How well do first-principles methods describe calcite-type FeBO3 (R-3c)?

### Poisson's ratio
| source | value | notes |
|---|---|---|
| r2SCAN+U | 0.28 | calculated |
| expt. | 0.28 | trigonal, 298 K, Hill average from measured single-crystal stiffnesses, Brillouin scattering |

### Transverse speed of sound
| source | value | notes |
|---|---|---|
| r2SCAN+U | 4.95 km/s | calculated |
| expt. | 5.186 km/s | trigonal, 298 K, Hill average from measured single-crystal stiffnesses, Brillouin scattering |